DFT results

Sn₂Ge₃Si₃ (Cm)
functional: GFN1-xTB (tight binding)
minimum optical phonon frequency ω_min at the Γ point (imaginary modes negative): 37.22 cm-1

hexagonal Ni₂In, at 6 GPa
functional: r2SCAN
volume strain ε_V: -3.479 %